{"formula": "PuLi4O4", "sg": "C2/m", "xc": "HSE06", "calculated band-gap energy [eV]": 3.53}
{"formula": "Au4TiSc5", "sg": "P4/mmm", "xc": "r²SCAN", "calculated band-gap energy [eV]": 0.00}
{"formula": "CuPSe4", "sg": "C2/c", "xc": "HSE06", "calculated band-gap energy [eV]": 1.28}
{"formula": "Ir2FeGe4", "sg": "C2/m", "xc": "r²SCAN", "calculated band-gap energy [eV]": 0.00}
{"formula": "Rh3Zn3O8", "sg": "R-3m", "xc": "r²SCAN", "calculated band-gap energy [eV]": 0.00}
{"formula": "ScCuSb2S5", "sg": "Cmc2_1", "xc": "HSE06", "calculated band-gap energy [eV]": 1.58}
{"formula": "NbNa3Br7", "sg": "Cm", "xc": "HSE06", "calculated band-gap energy [eV]": 1.54}
{"formula": "Tb2SiI2", "sg": "P-3m1", "xc": "HSE06", "remark": "4f levels left out", "calculated band-gap energy [eV]": 0.32}
{"formula": "Rb2WF8", "sg": "Imm2", "xc": "r²SCAN", "calculated band-gap energy [eV]": 3.89}
{"formula": "C18H20N4O6", "sg": "P-1", "xc": "HSE06", "calculated band-gap energy [eV]": 3.37}
{"formula": "AgPS4", "sg": "P-1", "xc": "HSE06", "calculated band-gap energy [eV]": 1.15}
{"formula": "CoPrC2", "sg": "Cc", "xc": "r²SCAN", "remark": "4f levels left out", "calculated band-gap energy [eV]": 0.00}
{"formula": "PbRbPS4", "sg": "Pnma", "xc": "HSE06", "calculated band-gap energy [eV]": 3.24}
{"formula": "Mg2AgRbF6", "sg": "P4/mmm", "xc": "HSE06", "calculated band-gap energy [eV]": 5.36}
{"formula": "SnTiCs2O4", "sg": "Pmmn", "xc": "r²SCAN", "calculated band-gap energy [eV]": 3.17}
{"formula": "SnMgCa", "sg": "Pnma", "xc": "HSE06", "calculated band-gap energy [eV]": 0.00}
{"formula": "AgYFr2F6", "sg": "Fm-3m", "xc": "r²SCAN", "calculated band-gap energy [eV]": 3.76}
{"formula": "K2TcBr2Cl4", "sg": "C2/m", "xc": "HSE06", "calculated band-gap energy [eV]": 3.14}
{"formula": "AgNiS4", "sg": "P2/c", "xc": "HSE06", "calculated band-gap energy [eV]": 0.00}
{"formula": "KNa5Te3", "sg": "Cmcm", "xc": "r2SCAN+rVV10", "calculated band-gap energy [eV]": 2.49}
{"formula": "Pd12Fe3W", "sg": "P4/mmm", "xc": "r²SCAN", "calculated band-gap energy [eV]": 0.00}
{"formula": "MoCd2LiF8", "sg": "Cmmm", "xc": "HSE06", "calculated band-gap energy [eV]": 3.00}
{"formula": "GaLi5S4", "sg": "P2_1/m", "xc": "HSE06", "calculated band-gap energy [eV]": 3.95}
{"formula": "SnGa2F8", "sg": "P-3m1", "xc": "HSE06", "calculated band-gap energy [eV]": 3.88}
{"formula": "Sn2Au6Sr", "sg": "P4/mmm", "xc": "HSE06", "calculated band-gap energy [eV]": 0.00}
{"formula": "Sn2Zr5Ge2", "sg": "Cmce", "xc": "r²SCAN", "calculated band-gap energy [eV]": 0.00}
{"formula": "Rb2KSn2Cl7", "sg": "C2/m", "xc": "HSE06", "calculated band-gap energy [eV]": 3.44}
{"formula": "K2CdZnAs2", "sg": "Ibam", "xc": "HSE06", "calculated band-gap energy [eV]": 1.08}
{"formula": "IrLuGe", "sg": "Pnma", "xc": "r²SCAN", "calculated band-gap energy [eV]": 0.00}
{"formula": "VSr2F6", "sg": "P2_1/c", "xc": "r2SCAN+U", "calculated band-gap energy [eV]": 2.87}
{"formula": "AlHoO3", "sg": "Pnma", "xc": "HSE06", "remark": "4f levels left out", "calculated band-gap energy [eV]": 7.63}
{"formula": "IrCaSr2O6", "sg": "Fm-3m", "xc": "HSE06", "calculated band-gap energy [eV]": 1.51}